diamond-cubic Ge (Fd-3m), Si on Ge's site next to interstitial H, at the measured lattice, charge 0, spin 1/2, about C3v symmetry, nucleus: Ge with 1 H at 1.74 Å and 3 Ge at 2.41 to 2.42 Å, with the most spin by HSE06 (remark: this charge is never the stable one; probably depends on the cell's size; the isotropic part lacks core polarization) -> smallest-magnitude principal value of the ⁷³Ge hyperfine tensor -61.6 MHz, intermediate-magnitude principal value of the ⁷³Ge hyperfine tensor -61.6 MHz, largest-magnitude principal value of the ⁷³Ge hyperfine tensor -104 MHz
zinc-blende Si0.5Ge0.5, tantalum dopant on a silicon site (TaSi), an ordered alloy, charge 0, spin 1/2, about D2d symmetry, nucleus: Ge with 4 Si at 2.39 to 2.40 Å, 6.07 Å from the atom with the most spin, mean of 8 alike by HSE06 (remark: the isotropic part lacks core polarization) -> smallest-magnitude principal value of the ⁷³Ge hyperfine tensor -0.28 MHz, intermediate-magnitude principal value of the ⁷³Ge hyperfine tensor -0.34 MHz, largest-magnitude principal value of the ⁷³Ge hyperfine tensor -0.50 MHz